Calculated properties

the reaction CoF* → Co* + F* on Co/Si-terminated CoSi2(110) by harmonic transition-state theory on rev-vdW-DF2 (remark: this method missed its lab check on barriers) → log10 k_f(200 °C) in s⁻¹ 4.4, log10 k_f(300 °C) in s⁻¹ 5.7, log10 k_f(400 °C) in s⁻¹ 6.6, log10 of the backward rate constant in site⁻¹ s⁻¹ at 300 °C and unit coverages -13.9
amorphous multicomponent oxide with In, Ga and Zn cations in a mole ratio of 2:1:3, O atom (bonded to 1 In and 2 Ga at 1.83 to 2.23 Å), defect-free, melt-quenched sample 4 by r2SCAN (remark: such values missed their lab check; a learned potential made the glass) → ¹⁷O NMR quadrupolar coupling parameter C_Q 3.96 MHz, EFG asymmetry parameter η 0.24
amorphous Ga-Zn oxide (Ga:Zn = 1:5), Zn atom (bonded to 4 O at 1.88 to 2.04 Å), defect-free, quenched sample 4 by HSE06 on r2SCAN geometries (remark: such values missed their lab check; a learned potential made the glass) → ⁶⁷Zn NMR quadrupolar coupling parameter C_Q 24.9 MHz
gas-phase abstraction Cu(hfac)(vtms) + OH → Cu(Si(CH2)(CH3)2(CHCH2))(hfac) + H2O, hfac: hexafluoroacetylacetonate, vtms: vinyltrimethylsilane, SiC5H12 by ωB97X-D3(BJ) → Cu Hirshfeld charge (first product) 0.54 e, length of the new oxygen–hydrogen bond in the second reaction product 0.96 angstrom, O–H Mayer bond order in the second product (new bond) 1.00, O Hirshfeld charge (product 2) -0.33 e
NiCl2* + H* → NiCl* + HCl* on Ni(111) by r2SCAN+rVV10//rev-vdW-DF2 (remark: this method puts whole depositions too far uphill) → reaction energy with each species adsorbed separately 2.04 eV
free-standing (100) slab of polar orthorhombic (Pca21) HfO2 with 6 cation layers, polar axis: c, adsorbate: O as peroxide, atoms added per face per cell: 1, cell area: 25 Å² by r2SCAN on r2SCAN+rVV10 geometries (remark: not checked against measurements; the bare film is only metastable) → energy to add oxygen from O2 to the adsorbate-free film as peroxide, per added atom (negative if downhill) 0.087 eV
H-occupied O vacancy in amorphous In-Ge oxide with In:Ge = 5:1, E_F − E_CBM = 0, vs. ½O2 and ½H2 by HSE06 (relaxed in HSE06) (remark: a learned potential made the glass; not checked against measurements; some of its traps are shallow in r2SCAN, and may ionise in a larger cell) → formation energy standard deviation among defect sites, charge -1 0.71 eV
α-quartz silica in P3221, trigonal, Hf-S pair (Hf(Si)–S(O)), charge -1, spin 1/2, about C1 symmetry, nucleus: O with 1 Si at 1.59 Å and 1 Hf at 1.94 Å, 1.94 Å from the atom with the most spin by HSE06 (remark: this charge is never the stable one) → principal component of A(¹⁷O) with the smallest absolute value -8.06 MHz, ¹⁷O principal hyperfine coupling constant (middle by magnitude) -8.81 MHz, principal component of A(¹⁷O) with the largest absolute value -12.5 MHz, core contribution to the ¹⁷O Fermi contact term 0.57 MHz
NiI* on Al-terminated NiAl(100) by r2SCAN+rVV10//rev-vdW-DF2 (remark: the same calculation in rev-vdW-DF2 missed its lab check) → formation energy (reference species: Ni(s), HI(g), H2(g)) -2.53 eV
the gas-phase ion-pair formation e⁻ + RhCp(CO)(thf) → RhCp(thf)⁻ (as loosely held pieces) + CO⁺ + e⁻, thf: tetrahydrofuran by ωB97M-V//ωB97X-D3(BJ) (remark: not checked against measurements; a ground state's spin is unsure) → thermodynamic threshold (T = 0 K) 16.12 eV
thermal ALD of CuAl on Al/Cu-terminated η2-CuAl(001) (axes b < c < a) from Cu(hfac)(cod), then AlI3, then H2, doses: 10 Pa for 2 s then 100 Pa for 10 s then 100 Pa for 10 s, with 5 s purges, cod: 1,5-cyclooctadiene, hfac: hexafluoroacetylacetonate by a mean-field microkinetic model on optB88-vdW//rev-vdW-DF2 (worse than guessing on published processes) (remark: this model missed its lab check; the precursor already loosens a ligand as it lands; the model has no sink for the precursor's carbon, so any that stays limits growth; saturation is unsure, as dense layers rebuild the surface; no growth of CuAl, with solid Al2O3 favoured; that may be false, as this functional puts deposition too far uphill) → net Al GPC at 100 °C -0.0069 atoms/nm², net Cu GPC at 100 °C 0.00 atoms/nm², net Al GPC at 300 °C -0.049 atoms/nm², net Cu GPC at 300 °C 0.00 atoms/nm²
trimolybdenum silicide in Pm-3n, cubic, interstitial Ar atom, p(Ar) = 1 bar, compound formation neglected by r2SCAN+rVV10 on rescaled r2SCAN geometries (remark: not checked against measurements; the small cell strains the interstitial, raising its energy) → log10 of the argon solubility (atoms per host atom) at 100 °C -193.4, log10 of the argon solubility (atoms per host atom) at 400 °C -110.4, log10 of the argon solubility (atoms per host atom) at 800 °C -71.9
gaseous GaCl2(hfac), name: dichloro(hexafluoroacetylacetonato)gallium by G0W0@ωB97X-D3(BJ)//ωB97X-D3(BJ) (remark: not checked against measurements) → vertical ionization energy from occupied level 26 (counted from the HOMO, degenerate levels as one) 25.5 eV, vertical ionization energy from occupied level 27 (counted from the HOMO, degenerate levels as one) 27.2 eV, vertical ionization energy from occupied level 28 (counted from the HOMO, degenerate levels as one) 27.4 eV, vertical ionization energy from occupied level 29 (counted from the HOMO, degenerate levels as one) 28.0 eV, vertical ionization energy from occupied level 30 (counted from the HOMO, degenerate levels as one) 28.0 eV, vertical ionization energy from occupied level 31 (counted from the HOMO, degenerate levels as one) 34.1 eV
MeOH adsorbed on 4H-SiC(000-1), with one H on each top C atom, molecularly adsorbed at 1.02 per nm² by rev-vdW-DF2//r2SCAN+rVV10 (remark: not checked against measurements) → adsorption energy E_ads (negative = exothermic) -0.21 eV
bare rutile SnO2(110), ordered monolayer of the amine C12H27N (R-NH2 → RNH2*, R = dodecyl) by rev-vdW-DF2 (remark: this kind of calculation missed its lab check; sensitive to the slab's thickness; at one density or more, not every molecule is bonded to the surface) → molecular areal density of lowest energy per molecule (candidates 2.33, 3.11 and 4.66) 2.33 molecules/nm²
reaction HfCp2N* + H* → HfCpN* + CpH* on Hf/N-terminated HfN(100) by RPBE//rev-vdW-DF2 (remark: this method puts whole depositions too far uphill; an adsorbate's ring lies on the surface, and has nearly left its metal) → reaction energy with each species adsorbed separately 0.46 eV